[transition-state theory on r²SCAN+rVV10] clean Cu(111) surface, reaction PhSH → SPh* + H* (by S-H scission; PhSH = benzenethiol), cell footprint 0.88 nm², gas pressure set to 10 Pa (remark: this method missed its lab check on sticking probabilities; assumes that the H is carried off): log10(net TOF / s⁻¹) at 150 °C, without competing reactions = 4.4, log10(net TOF / s⁻¹) at 250 °C, without competing reactions = 4.3, log10(net TOF / s⁻¹) at 350 °C, without competing reactions = 4.3, log10(net TOF / s⁻¹) at 450 °C, without competing reactions = 4.3